Simulation summary

Q: What does r2SCAN+rVV10 give for a neutral As atom on P's site in H-covered InP(001)-2×2 (one H per dimer, 1.39 nm² cell)?
A: The mean length of the As atom's bonds to the host (in the top atomic layer (a covered site)) is 2.59 Å, the mean length of the As atom's bonds to the host (in the top atomic layer (a threefold site next to one anion)) is 2.56 Å, the bond length averaged over all bonds from a third-atomic-layer As atom to the host lattice is 2.67 Å, the mean length of the As atom's bonds to the host (in the fifth atomic layer) is 2.62 Å, the mean length of the As atom's bonds to the host (in the seventh atomic layer) is 2.62 Å and the mean length of the As atom's bonds to the host (in the ninth atomic layer) is 2.61 Å.

Q: What does r2SCAN+rVV10 give for a neutral As atom on Si's site in Br/Si(001)-(2×1) (2.36 nm² supercell)?
A: The average As–host bond length for As in the sixth atomic layer is 2.42 Å, the mean length of the As atom's bonds to the host (in the ninth atomic layer) is 2.42 Å and the mean length of the As atom's bonds to the host (in the top atomic layer, without that site's Br) is 2.43 Å.